DFT results

PET-OMAD-S (machine-learned potential) gives fluorite-type CuAl2 (space group Fm-3m) (remark: without LO-TO splitting) a highest-frequency Γ mode without LO–TO splitting of 283 1/cm.